First-principles data

## rhombohedral NaNO₃(101̄1)/HfO₂(011) (Pbca)
r2SCAN+rVV10 with HSE06 band edges results
Ev(NaNO₃) - Ev(HfO₂): -0.55 eV
Ec(NaNO₃) - Ec(HfO₂): -1.43 eV

## Pnma Sb2S3(100) on P4/nmm SmSF(001)
r2SCAN+rVV10 results
ideal work of separation (W_sep): 0.36 J/m²
shortest nearest-neighbor distance across the interface: 2.96 Å
interface dipole Δ: -0.47 eV

## hexagonal MoC(112̄0) contact on orthorhombic BeSiN₂(010)
r2SCAN+rVV10 with HSE06 band edges results
remark: this method failed a lab check: a barrier's change between two metals on one substrate
φBn: 2.90 eV
φBp: 3.60 eV

## P-1 HfZrO4(001) on Im-3m Ta(100)
r2SCAN+rVV10 results
remark: this method missed its lab check
out-of-plane static εr of the film: 15.4

## CuZn(110)/tetragonal zirconia-structured ZrO₂(101) stack
r2SCAN+rVV10 results
remark: this method failed a lab check: a work of adhesion's change between two substrates
separation work: 0.74 J/m²
effective work of adhesion min(W_sep, 2γ_metal): 0.74 J/m²
equilibrium wetting angle θeq: 123 °

## Cl in an interstitial site at the interface between NiSi₂(001) and the Si(001) substrate, areal density 0.84 × 10¹⁴ cm⁻²
r2SCAN results
remark: another sort of site lies lower; an idealized interface; this method failed its lab check
E_seg (from bulk Si): -1.82 eV
dopant energy at the interface relative to that in bulk NiSi₂: -4.65 eV
electron Schottky barrier height shift, doped minus undoped: 0.13 eV

## NiZn deposited on 3C-SiC(110)
r2SCAN results
energy per unit interface area: 2.10 J/m²

## rhombohedral Bi₄Te₃(101̄1) with an orthorhombic CaSO₄(001) overlayer
r2SCAN+rVV10 results
ideal work of separation (W_sep): 0.27 J/m²
shortest nearest-neighbor distance across the interface: 2.80 Å
interface dipole Δ: 0.01 eV

## crystalline Os3Nb on amorphous Al2O3 with 2 O/nm² between them
r2SCAN results
remark: a learned potential made the glass; this method failed its lab check
metal gate effective work function: 4.837 eV

## Pm-3m LaSn3(110) on I-42d CuPN2(110)
r2SCAN+rVV10 results
shortest nearest-neighbor distance across the interface: 2.15 Å
interface dipole Δ: -1.96 eV

## junction between LaₓY₁₋ₓScO₃ (x = 0.5) and AgTaO₃ grown on AgTaO₃(001)
a dielectric-dependent hybrid+SOC results
remark: this method failed a lab check: barrier for electrons
Ec(AgTaO₃) - Ec(La₀.₅Y₀.₅ScO₃): -2.419 eV

## Rh3Te2 on AlN(0001)
r2SCAN with HSE06 band edges results
remark: this method failed its lab check
φBn: 2.28 eV
φBp: 3.33 eV

## Ag(111)/baddeleyite-structured HfO₂(001) stack
r2SCAN+rVV10 results
separation between the metal and substrate slabs: 2.07 Å

## Nb(110)/baddeleyite-structured HfO₂(1̄11) stack
r2SCAN+rVV10 with HSE06 band edges results
φBn: 1.66 eV

## tetragonal Cu₂HgSiTe₄(110)/tetragonal Pb₂ZrTiO₆(100) [perovskite (110)]
r2SCAN+rVV10 with HSE06 band edges results
Ev(Cu₂HgSiTe₄) - Ev(Pb₂ZrTiO₆): 2.45 eV

## I-4 ZnIn2Te4(100) on F-43m AlSb(100)
r2SCAN+rVV10 with HSE06 band edges results
Ev(ZnIn₂Te₄) - Ev(AlSb): -0.04 eV
Ec(ZnIn₂Te₄) - Ec(AlSb): -0.15 eV

## chalcopyrite-type ZnSnSb₂(110)/tetragonal HgCdTe₂(100) [zincblende (110)], coincidence cell 2
HSE06 results
remark: not checked against measurements
Ev(ZnSnSb₂) - Ev(HgCdTe₂): 0.58 eV
Ec(ZnSnSb₂) - Ec(HgCdTe₂): 0.49 eV

## hexagonal MnAs(101̄0) with a tetragonal Pt₃Ge(112) overlayer
r2SCAN+rVV10 results
ideal work of separation (W_sep): 2.42 J/m²
shortest nearest-neighbor distance across the interface: 2.40 Å
contact potential difference Φ(Pt₃Ge) − Φ(MnAs): 0.26 eV

## junction between β-(AlₓGa₁₋ₓ)₂O₃ (x = 0.375) and β-Ga₂O₃ grown on β-Al₀.₅Ga₁.₅O₃(001)
a dielectric-dependent hybrid+SOC results
remark: this method failed a lab check: barrier for holes
Ev(β-Al₀.₇₅Ga₁.₂₅O₃) - Ev(β-Ga₂O₃): -0.052 eV

## ZrGe₂ deposited on Si(001)
r2SCAN results
energy per unit interface area: 0.50 J/m²

## Rh₂Ge deposited on BP(001)
r2SCAN with HSE06 band edges results
remark: this method failed a lab check: a barrier's change between two contacts on one III–V crystal; this method failed a lab check: a barrier's change between two nitrides or other such compounds on Si or Ge
φBn: 1.45 eV
φBp: 0.50 eV

## CuAu-type NbIr(100) with a tetragonal TaTe₄(110) overlayer
r2SCAN+rVV10 results
ideal work of separation (W_sep): 2.26 J/m²
shortest nearest-neighbor distance across the interface: 2.65 Å
contact potential difference Φ(TaTe₄) − Φ(NbIr): 0.04 eV

## HfSn on BAs(001)
r2SCAN results
energy per unit interface area: 0.78 J/m²

## Sb deposited on InGaP₂(110)
r2SCAN with HSE06 band edges results
remark: this method failed a lab check: a barrier's change between two contacts on one III–V crystal; this method failed a lab check: a barrier's change between two nitrides or other such compounds on Si or Ge
φBn: 0.84 eV
φBp: 0.89 eV

## high-temperature hexagonal BaAl₂O₄(0001) with a cubic ZrB₁₂(111) overlayer
r2SCAN+rVV10 results
shortest nearest-neighbor distance across the interface: 1.57 Å
interface dipole Δ: 3.35 eV

## cubic TiW(100) [bcc (100)] contact on hexagonal AlN(101̄0)
r2SCAN+rVV10 with HSE06 band edges results
remark: this method failed a lab check: a barrier's change between two metals on one substrate
φBn: 2.01 eV
φBp: 3.63 eV

## C_P at the Au(001)/InP(001) interface, areal density 0.72 × 10¹⁴ cm⁻²
r2SCAN results
remark: the reference site may not be converged; an idealized interface; this method failed its lab check on Si and Ge
dopant energy at the interface relative to that in bulk InP: -0.41 eV

## Ag(111) contact on Si(111) with interfacial Si replaced by As, areal density 1.95 × 10¹⁴ cm⁻²
HSE06 results
remark: the reference site may not be converged; an idealized interface; the same calculation in r2SCAN failed its lab check
E_seg (from bulk Si): -1.08 eV

## Pnma LaGaO3(100) on P-43m Cu3TaSe4(110)
r2SCAN+rVV10 results
ideal work of separation (W_sep): 0.99 J/m²
shortest nearest-neighbor distance across the interface: 1.97 Å
interface dipole Δ: -1.63 eV

## junction between GaAs and AlP₁₋ₓSbₓ (x = 0.375) grown on GaAs(001)
HSE06+SOC results
Ec(AlP₀.₆₂₅Sb₀.₃₇₅) - Ec(GaAs): -0.044 eV
Ev(GaAs) - Ev(AlP₀.₆₂₅Sb₀.₃₇₅): 0.037 eV
calculated bandgap of GaAs: 1.304 eV
calculated bandgap of AlP₀.₆₂₅Sb₀.₃₇₅: 1.298 eV

## junction between Ge and GaAs₁₋ₓPₓ (x = 0.1875) grown on Ge(110)
HSE06+SOC results
remark: this method failed a lab check: barrier for electrons
Ec(GaAs₀.₈₁₂₅P₀.₁₈₇₅) - Ec(Ge): 0.077 eV

## Pnnm PtO2(010) on P63/mmc MoSe2(0001)
r2SCAN+rVV10 with HSE06 band edges results
Ev(PtO₂) - Ev(MoSe₂): -0.94 eV
Ec(PtO₂) - Ec(MoSe₂): -0.22 eV